First-principles data

| Compound | Symmetry | System | Functional | Remark | Result |
|---|---|---|---|---|---|
| monoclinic HfO2 | P21/c | Mg on Hf's site next to S on O's site | HSE06 | Mg_Hf–S_O(+4) may not be converged | metastable (4+/3+) charge transition level above the VBM 2.10 eV; metastable (4+/3+) charge transition level below the CBM 3.59 eV |
| Ba<sub>2</sub>InSbSe<sub>5</sub> | No. 36 | V<sub>Se</sub>, crystallographic site 4a located at 0, 0.28, 0.03 | r2SCAN+rVV10 with HSE06 band edges | further charges may be stable; By its imaginary polar vibration the perfect crystal would distort at 0 K, and these numbers are for the undistorted form | (2+/0) charge transition level above the VBM 0.95 eV; (2+/0) charge transition level below the CBM 0.52 eV |
| C<sub>24</sub>H<sub>26</sub>Cd<sub>2</sub>N<sub>4</sub>O<sub>10</sub> | No. 2 | (010) surface plane, H (out of HO) termination above H (out of CH<sub>2</sub>O<sub>2</sub>), CH (out of CH<sub>2</sub>), H (out of CH<sub>2</sub>), Cd, CHO<sub>2</sub> (out of CH<sub>2</sub>O<sub>2</sub>), O (out of HO) and HN, from the bulk band edges | r2SCAN+rVV10 | - | CBM depth below vacuum 2.09 eV |
| tetragonal CsAuI<sub>3</sub> perovskite | No. 139 | (101) surface plane, half a layer of Au termination above I, from the bulk band edges | HSE06 | - | CBM depth below vacuum 5.15 eV |